First-principles data

compound	case	theory	remark	result
wurtzite Al0.75Sc0.25N containing 4.17 at.% lutetium relative to total cations	zero stress, one Al34Sc12Lu2N48 special quasirandom structure (SQS), single-domain	r2SCAN+rVV10	this method missed its lab check	piezoelectric strain coefficient d33 16.0 pm/V; piezoelectric strain coefficient d31 -6.0 pm/V; piezoelectric strain coefficient d15 -2.7 pm/V; effective d33,f of a film clamped by its substrate, along c 9.48 pm/V
orthorhombic Pca2_1 ZrO2 with Gd and Ti on 12.5% and 6.25% of the cation sites and compensating V_O on 3.12% of the O sites	stress-free, one Zr26Gd4Ti2O62 SQS, monodomain, 1 = long axis, 3 = polarization direction with fluorite as the nonpolar reference	r2SCAN+rVV10	not checked against measurements; the polar phase is strongly distorted	piezoelectric strain coefficient d33 -1.2 pm/V; piezoelectric strain coefficient d31 -0.9 pm/V; piezoelectric strain coefficient d32 -0.9 pm/V; piezoelectric strain coefficient d15 0.7 pm/V; piezoelectric strain coefficient d24 11.0 pm/V; effective d33,f of a film clamped by its substrate, along c -1.82 pm/V
wurtzite-type GaN with magnesium substituted on 4.17% and hafnium on 4.17% of the cation sites	zero stress, one Ga44Mg2Hf2N48 special quasirandom structure (SQS), single-domain	DFT-LDA	the same calculation in r2SCAN+rVV10 missed its lab check	piezoelectric strain coefficient d33 3.7 pm/V; piezoelectric strain coefficient d31 -1.8 pm/V; piezoelectric strain coefficient d15 -3.6 pm/V; effective d33,f of a film clamped by its substrate, along c 2.62 pm/V
wurtzite-type AlN with zinc substituted on 4.17% and germanium on 4.17% of the cation sites	zero stress, one Al44Zn2Ge2N48 special quasirandom structure (SQS), single-domain	DFT-LDA	the same calculation in r2SCAN+rVV10 missed its lab check	piezoelectric strain coefficient d33 5.6 pm/V; piezoelectric strain coefficient d31 -2.4 pm/V; piezoelectric strain coefficient d15 -3.3 pm/V; effective d33,f of a film clamped by its substrate, along c 4.20 pm/V
Pca2₁ ZrO2 with 6.25% Co on cation sites, compensated by vacancies on 3.12% of O sites	stress-free, one Zr30Co2O62 SQS, monodomain, 1 = long axis, 3 = polarization direction with fluorite as the nonpolar reference	DFT (PBEsol)	not checked against measurements	piezoelectric strain coefficient d33 -1.7 pm/V; piezoelectric strain coefficient d31 -2.5 pm/V; piezoelectric strain coefficient d32 -3.7 pm/V; piezoelectric strain coefficient d15 -3.2 pm/V; piezoelectric strain coefficient d24 9.5 pm/V; effective d33,f of a film clamped by its substrate, along c -3.72 pm/V
Pca2₁ ZrO2 with 6.25% Ba on cation sites, compensated by vacancies on 3.12% of O sites	stress-free, one Zr30Ba2O62 SQS, monodomain, 1 = long axis, 3 = polarization direction with fluorite as the nonpolar reference	r2SCAN+rVV10	not checked against measurements	piezoelectric strain coefficient d33 -3.1 pm/V; piezoelectric strain coefficient d31 -1.8 pm/V; piezoelectric strain coefficient d32 -5.9 pm/V; piezoelectric strain coefficient d15 -4.5 pm/V; piezoelectric strain coefficient d24 6.1 pm/V; effective d33,f of a film clamped by its substrate, along c -5.47 pm/V
Pca2₁ Hf0.5Zr0.5O2 with 6.25% Be on cation sites, compensated by vacancies on 3.12% of O sites	stress-free, one Hf15Zr15Be2O62 SQS, monodomain, 1 = long axis, 3 = polarization direction with fluorite as the nonpolar reference	DFT (PBEsol)	not checked against measurements	piezoelectric strain coefficient d33 -0.5 pm/V; piezoelectric strain coefficient d31 -1.5 pm/V; piezoelectric strain coefficient d32 -1.9 pm/V; piezoelectric strain coefficient d15 0.3 pm/V; piezoelectric strain coefficient d24 11.7 pm/V; effective d33,f of a film clamped by its substrate, along c -1.56 pm/V
Pca2₁ Hf0.5Zr0.5O2 with 3.12% Mg on cation sites, compensated by vacancies on 1.56% of O sites	stress-free, one Zr16Hf15MgO63 SQS, monodomain, 1 = long axis, 3 = polarization direction with fluorite as the nonpolar reference	r2SCAN+rVV10	not checked against measurements	piezoelectric strain coefficient d33 -1.9 pm/V; piezoelectric strain coefficient d31 -2.2 pm/V; piezoelectric strain coefficient d32 -2.6 pm/V; piezoelectric strain coefficient d15 -2.6 pm/V; piezoelectric strain coefficient d24 7.9 pm/V; effective d33,f of a film clamped by its substrate, along c -3.45 pm/V
wurtzite GaN with Mg on 25% of the cation sites and W on 8.33% of the cation sites	stress-free, one quasi-random Ga32Mg12W4N48 cell, single domain	HSE06 hybrid DFT	the same calculation in r2SCAN+rVV10 missed its lab check	piezoelectric strain coefficient d33 4.6 pm/V; piezoelectric strain coefficient d31 -1.9 pm/V; piezoelectric strain coefficient d15 -2.9 pm/V; effective d33,f of a film clamped by its substrate, along c 3.34 pm/V
polar Pca2₁ phase of HfO2 with 3.12 cat.% Sc and F on 1.56% of anion sites	stress-free, one Hf31ScO63F SQS, monodomain, 1 = long axis, 3 = polarization direction with fluorite as the nonpolar reference	r2SCAN+rVV10	not checked against measurements	piezoelectric strain coefficient d33 -2.0 pm/V; piezoelectric strain coefficient d31 -2.5 pm/V; piezoelectric strain coefficient d32 -1.9 pm/V; piezoelectric strain coefficient d15 -2.4 pm/V; piezoelectric strain coefficient d24 6.3 pm/V; effective d33,f of a film clamped by its substrate, along c -3.31 pm/V
wurtzite GaN with Zr on 6.25% of the cation sites and compensating vacancies on 2.08% of the cation sites	stress-free, one quasi-random Ga44Zr3N48 cell, single domain	r2SCAN+rVV10	this method missed its lab check	piezoelectric strain coefficient d33 3.7 pm/V; piezoelectric strain coefficient d31 -1.7 pm/V; piezoelectric strain coefficient d15 -3.7 pm/V; effective d33,f of a film clamped by its substrate, along c 2.70 pm/V
wurtzite-type AlN with calcium substituted on 8.33% and germanium on 8.33% of the cation sites	zero stress, one Al40Ca4Ge4N48 special quasirandom structure (SQS), single-domain	DFT-LDA	the same calculation in r2SCAN+rVV10 missed its lab check	piezoelectric strain coefficient d33 7.0 pm/V; piezoelectric strain coefficient d31 -2.9 pm/V; piezoelectric strain coefficient d15 -4.3 pm/V; effective d33,f of a film clamped by its substrate, along c 4.91 pm/V
wurtzite GaN with Li on 4.17% of the cation sites and Hf on 8.33% of the cation sites	stress-free, one quasi-random Ga42Hf4Li2N48 cell, single domain	r2SCAN+rVV10	this method missed its lab check	piezoelectric strain coefficient d33 4.3 pm/V; piezoelectric strain coefficient d31 -2.0 pm/V; piezoelectric strain coefficient d15 -3.4 pm/V; effective d33,f of a film clamped by its substrate, along c 3.04 pm/V
wurtzite-type GaN with calcium substituted on 8.33% and hafnium on 8.33% of the cation sites	zero stress, one Ga40Ca4Hf4N48 special quasirandom structure (SQS), single-domain	HSE06 hybrid DFT	the same calculation in r2SCAN+rVV10 missed its lab check	piezoelectric strain coefficient d33 5.3 pm/V; piezoelectric strain coefficient d31 -2.3 pm/V; piezoelectric strain coefficient d15 -3.6 pm/V; effective d33,f of a film clamped by its substrate, along c 3.65 pm/V
wurtzite Al0.67Sc0.33N with Zn on 8.33% of the cation sites and Si on 8.33% of the cation sites	stress-free, one quasi-random Al24Sc16Si4Zn4N48 cell, single domain	DFT (PBEsol)	the same calculation in r2SCAN+rVV10 missed its lab check	piezoelectric strain coefficient d33 29.6 pm/V; piezoelectric strain coefficient d31 -10.7 pm/V; piezoelectric strain coefficient d15 -3.2 pm/V; effective d33,f of a film clamped by its substrate, along c 14.59 pm/V
Zr-doped wurtzite AlN with Zr on 6.25% of cation sites and charge-compensating vacancies on 2.08% of cation sites	zero stress, one Al44Zr3N48 special quasirandom structure (SQS), single-domain	DFT-LDA	the same calculation in r2SCAN+rVV10 missed its lab check	piezoelectric strain coefficient d33 10.2 pm/V; piezoelectric strain coefficient d31 -3.7 pm/V; piezoelectric strain coefficient d15 -3.0 pm/V; effective d33,f of a film clamped by its substrate, along c 7.36 pm/V
Hf-doped wurtzite AlN with Hf on 12.5% of cation sites and charge-compensating vacancies on 4.17% of cation sites	zero stress, one Al40Hf6N48 special quasirandom structure (SQS), single-domain	r2SCAN meta-GGA	the same calculation in r2SCAN+rVV10 missed its lab check	piezoelectric strain coefficient d33 12.1 pm/V; piezoelectric strain coefficient d31 -4.0 pm/V; piezoelectric strain coefficient d15 -2.2 pm/V; effective d33,f of a film clamped by its substrate, along c 8.69 pm/V
wurtzite GaN with Li on 4.17% of the cation sites and P on 4.17% of the cation sites	stress-free, one quasi-random Ga44Li2P2N48 cell, single domain	DFT (PBEsol)	the same calculation in r2SCAN+rVV10 missed its lab check	piezoelectric strain coefficient d33 2.8 pm/V; piezoelectric strain coefficient d31 -1.5 pm/V; piezoelectric strain coefficient d15 -3.2 pm/V; effective d33,f of a film clamped by its substrate, along c 2.02 pm/V
wurtzite Al0.75Sc0.25N containing 8.33 at.% lanthanum relative to total cations	zero stress, one Al32Sc12La4N48 special quasirandom structure (SQS), single-domain	HSE06 hybrid DFT	the same calculation in r2SCAN+rVV10 missed its lab check	piezoelectric strain coefficient d33 16.3 pm/V; piezoelectric strain coefficient d31 -6.2 pm/V; piezoelectric strain coefficient d15 -4.9 pm/V; effective d33,f of a film clamped by its substrate, along c 9.95 pm/V
wurtzite GaN with Y on 33.3% of the cation sites	stress-free, one quasi-random Ga32Y16N48 cell, single domain	r2SCAN+rVV10	this method missed its lab check	piezoelectric strain coefficient d33 16.9 pm/V; piezoelectric strain coefficient d31 -7.5 pm/V; piezoelectric strain coefficient d15 -6.2 pm/V; effective d33,f of a film clamped by its substrate, along c 8.72 pm/V
wurtzite ZnS containing 25 at.% cadmium relative to total cations	zero stress, one Zn36Cd12S48 special quasirandom structure (SQS), single-domain	r2SCAN meta-GGA	not checked against measurements	piezoelectric strain coefficient d33 3.3 pm/V; piezoelectric strain coefficient d31 -2.0 pm/V; piezoelectric strain coefficient d15 -5.5 pm/V; effective d33,f of a film clamped by its substrate, along c 1.95 pm/V
Hf-doped wurtzite Al0.67Sc0.33N with Hf on 6.25% of cation sites and charge-compensating vacancies on 2.08% of cation sites	zero stress, one Al28Sc16Hf3N48 special quasirandom structure (SQS), single-domain	DFT-LDA	the same calculation in r2SCAN+rVV10 missed its lab check	piezoelectric strain coefficient d33 45.8 pm/V; piezoelectric strain coefficient d31 -15.9 pm/V; piezoelectric strain coefficient d15 -2.0 pm/V; effective d33,f of a film clamped by its substrate, along c 19.07 pm/V
wurtzite ZnO containing 75 at.% magnesium relative to total cations	zero stress, one Mg36Zn12O48 special quasirandom structure (SQS), single-domain	DFT (PBEsol)	the same calculation in r2SCAN+rVV10 missed its lab check	piezoelectric strain coefficient d33 25.6 pm/V; piezoelectric strain coefficient d31 -10.6 pm/V; piezoelectric strain coefficient d15 -8.4 pm/V; effective d33,f of a film clamped by its substrate, along c 11.61 pm/V
wurtzite-type GaN with zinc substituted on 16.7% and zirconium on 16.7% of the cation sites	zero stress, one Ga32Zn8Zr8N48 special quasirandom structure (SQS), single-domain	DFT-LDA	the same calculation in r2SCAN+rVV10 missed its lab check	piezoelectric strain coefficient d33 11.3 pm/V; piezoelectric strain coefficient d31 -4.5 pm/V; piezoelectric strain coefficient d15 -4.2 pm/V; effective d33,f of a film clamped by its substrate, along c 7.26 pm/V